Simulation summary

Q: What does r2SCAN+rVV10 on rescaled rev-vdW-DF2 geometries give for the RuAl(100) slab containing one Al_Ru antisite defect 4.3 Å from its Al-terminated surface (remark: the same calculation in rev-vdW-DF2 missed its lab check on pure metals)?
A: The ΔE<sub>sub</sub> (Al from Al(s), Ru to Ru(s)) is 0.04 eV.

Task: estimate the BEEF-vdW on rescaled rev-vdW-DF2 geometries result for F substituting for one Ti atom at a depth of 1.0 Å in Si-terminated C54 TiSi<sub>2</sub>(111) (F relaxes to an off-site position, axes chosen so that a < b < c) (remark: the same calculation in rev-vdW-DF2 missed its lab check on pure metals; the clean surface is partly reconstructed).
Answer: F_Ti defect formation energy with chemical potentials fixed by gas-phase HF minus ½ H<sub>2</sub> for F and the elemental solid for Ti 1.32 eV and impurity segregation energy, E(this site) − E(same site type 4.7 Å deep) -3.27 eV

Q: What does r2SCAN+rVV10 on rescaled rev-vdW-DF2 geometries give for Si-terminated tetragonal MoSi<sub>2</sub>(112) with one Mo atom 1.1 Å below the surface replaced by Ru (remark: the same calculation in rev-vdW-DF2 missed its lab check on pure metals)?
A: The ΔE<sub>sub</sub> (Ru from Ru(s), Mo to Mo(s)) is -0.31 eV and the impurity segregation energy, E(this site) − E(same site type 5.0 Å deep) is -0.39 eV.

Q: What does BEEF-vdW on rescaled rev-vdW-DF2 geometries give for a single zinc solute atom on a substitutional site 1.4 Å below the (100) surface of molybdenum (remark: the same calculation in rev-vdW-DF2 missed its lab check on pure metals)?
A: The ΔE<sub>sub</sub> (Zn from Zn(s), Mo to Mo(s)) is 0.90 eV and the impurity segregation energy, E(this site) − E(same site type 4.6 Å deep) is 0.02 eV.

Q: What does rev-vdW-DF2 give for Ga_Si in NiSi(111) (Ni/Si-terminated, site depth 0.3 Å) (b < a < c setting) (remark: this method missed its lab check on pure metals)?
A: The substitution energy E<sub>sub</sub> with GaH<sub>3</sub> gas minus 3/2 H<sub>2</sub> as the Ga reservoir and solid Si as the Si reservoir is -1.63 eV and the impurity segregation energy, E(this site) − E(same site type 4.9 Å deep) is -0.39 eV.

Q: What does RPBE on rescaled rev-vdW-DF2 geometries give for a single nickel solute atom on a substitutional site 2.1 Å below the (111) surface of copper (remark: the same calculation in rev-vdW-DF2 missed its lab check on pure metals)?
A: The E<sub>sub</sub> (Ni replacing Cu, vs. solid Cu and FM solid Ni) is 0.00 eV and the impurity segregation energy, E(this site) − E(same site type 4.1 Å deep) is 0.05 eV.

Task: estimate the BEEF-vdW on rescaled rev-vdW-DF2 geometries result for a single phosphorus solute atom on a substitutional site 4.6 Å below the (10-10) surface of ruthenium (remark: the same calculation in rev-vdW-DF2 missed its lab check on pure metals).
Answer: substitution energy E<sub>sub</sub> with PH<sub>3</sub> gas minus 3/2 H<sub>2</sub> as the P reservoir and solid Ru as the Ru reservoir 0.40 eV

Q: What does r2SCAN+rVV10 on rescaled rev-vdW-DF2 geometries give for Ti in place of one Al atom 2.5 Å below the Al/Sc-terminated Al3Sc(111) surface (remark: the same calculation in rev-vdW-DF2 missed its lab check on pure metals)?
A: The ΔE<sub>sub</sub> (Ti from Ti(s), Al to Al(s)) is 0.81 eV and the impurity segregation energy, E(this site) − E(same site type 4.9 Å deep) is -0.10 eV.

Q: What does RPBE on rescaled rev-vdW-DF2 geometries give for Ni in place of one Ta atom 4.6 Å below the Ta(110) surface (remark: the same calculation in rev-vdW-DF2 missed its lab check on pure metals)?
A: The E<sub>sub</sub> (Ni replacing Ta, vs. solid Ta and FM solid Ni) is -0.02 eV.

Q: What does BEEF-vdW on rescaled rev-vdW-DF2 geometries give for a single germanium solute atom on a substitutional site 3.7 Å below the (100) surface of rhodium (remark: the same calculation in rev-vdW-DF2 missed its lab check on pure metals)?
A: The ΔE<sub>sub</sub> (Ge from Ge(s), Rh to Rh(s)) is -0.61 eV.

Task: estimate the RPBE on rescaled rev-vdW-DF2 geometries result for F occupying a single Ru vacancy in CsCl-type RuSi, 4.2 Å below the mixed Ru–Si termination of the (110) surface (F moves off-site on relaxation) (remark: the same calculation in rev-vdW-DF2 missed its lab check on pure metals).
Answer: F_Ru defect formation energy with chemical potentials fixed by gas-phase HF minus ½ H<sub>2</sub> for F and the elemental solid for Ru 4.43 eV

Q: What does BEEF-vdW on rescaled rev-vdW-DF2 geometries give for Br in place of one Ir atom 4.4 Å below the Ir(111) surface (remark: the same calculation in rev-vdW-DF2 missed its lab check on pure metals)?
A: The Br_Ir defect formation energy with chemical potentials fixed by gas-phase HBr minus ½ H<sub>2</sub> for Br and the elemental solid for Ir is 4.92 eV.

Q: What does RPBE on rescaled rev-vdW-DF2 geometries give for S in place of one Si atom 0.6 Å below the Co/Si-terminated CoSi(100) surface (S relaxes off the site) (remark: the same calculation in rev-vdW-DF2 missed its lab check on pure metals; the clean slab may be magnetic)?
A: The energy to replace one silicon atom with sulfur, using gaseous H<sub>2</sub>S minus H<sub>2</sub> as the source and solid silicon as the sink is 0.84 eV.

Task: estimate the BEEF-vdW on rescaled rev-vdW-DF2 geometries result for the CoSi<sub>2</sub>(111) slab containing one Si_Co antisite defect 0.7 Å from its Si-terminated surface (remark: the same calculation in rev-vdW-DF2 missed its lab check on pure metals; the thin clean slab is slightly more stable with its upper planes slid).
Answer: Si-on-Co substitutional formation energy E<sub>form</sub> with chemical potentials from the elemental solids (Co ferromagnetic) 0.97 eV and impurity segregation energy, E(this site) − E(same site type 3.8 Å deep) -0.84 eV

Task: estimate the r2SCAN+rVV10 on rescaled rev-vdW-DF2 geometries result for substitutional C at the Nb site 4.1 Å below the Si-terminated NbSi<sub>2</sub>(10-12) surface (C moves off-site on relaxation) (remark: the same calculation in rev-vdW-DF2 missed its lab check on pure metals).
Answer: ΔE for host + CH<sub>4</sub>(g) → host with C in place of one Nb + 2 H<sub>2</sub>(g) + Nb(s) 7.41 eV

Task: estimate the r2SCAN+rVV10 on rescaled rev-vdW-DF2 geometries result for substitutional Cl at the Ta site 3.3 Å below the Si-terminated TaSi<sub>2</sub>(10-12) surface (Cl moves off-site on relaxation) (remark: the same calculation in rev-vdW-DF2 missed its lab check on pure metals; a host atom moved far off its site; metastable, as a structure with a displaced host atom lies over 1 eV lower).
Answer: Cl_Ta defect formation energy with chemical potentials fixed by gas-phase HCl minus ½ H<sub>2</sub> for Cl and the elemental solid for Ta 5.61 eV and impurity segregation energy, E(this site) − E(same site type 4.2 Å deep) -0.41 eV

Q: What does RPBE on rescaled rev-vdW-DF2 geometries give for F_Ir in IrAl(110) (Al/Ir-terminated, site depth 0.3 Å) (F moves off-site on relaxation) (remark: the same calculation in rev-vdW-DF2 missed its lab check on pure metals)?
A: The F_Ir defect formation energy with chemical potentials fixed by gas-phase HF minus ½ H<sub>2</sub> for F and the elemental solid for Ir is 0.27 eV and the impurity segregation energy, E(this site) − E(same site type 4.4 Å deep) is -2.82 eV.

Task: estimate the RPBE on rescaled rev-vdW-DF2 geometries result for substitutional B at a top-layer Si site of the Si-terminated NiSi<sub>2</sub>(111) surface (remark: the same calculation in rev-vdW-DF2 missed its lab check on pure metals).
Answer: substitution energy E<sub>sub</sub> with BH<sub>3</sub> gas minus 3/2 H<sub>2</sub> as the B reservoir and solid Si as the Si reservoir 0.41 eV and impurity segregation energy, E(this site) − E(same site type 4.6 Å deep) -0.31 eV

Task: estimate the BEEF-vdW on rescaled rev-vdW-DF2 geometries result for B in place of one Si atom 1.4 Å below the Si-terminated MnP-type RhSi(011) surface (axes b < a < c) (remark: the same calculation in rev-vdW-DF2 missed its lab check on pure metals).
Answer: substitution energy E<sub>sub</sub> with BH<sub>3</sub> gas minus 3/2 H<sub>2</sub> as the B reservoir and solid Si as the Si reservoir 0.87 eV and impurity segregation energy, E(this site) − E(same site type 4.2 Å deep) -0.12 eV

Q: What does RPBE on rescaled rev-vdW-DF2 geometries give for a single Ti_Si defect 3.2 Å beneath the Si-terminated Mo<sub>3</sub>Si(110) surface (remark: the same calculation in rev-vdW-DF2 missed its lab check on pure metals)?
A: The ΔE<sub>sub</sub> (Ti from Ti(s), Si to Si(s)) is 1.05 eV.

Task: estimate the rev-vdW-DF2 result for Ru in place of one Si atom 3.1 Å below the Ni-terminated δ-Ni2Si(100) surface (axes b < a < c) (remark: this method missed its lab check on pure metals; the clean slab may be magnetic; a whole plane shifted sideways, so it may depend on the slab's size).
Answer: ΔE<sub>sub</sub> (Ru from Ru(s), Si to Si(s)) 3.08 eV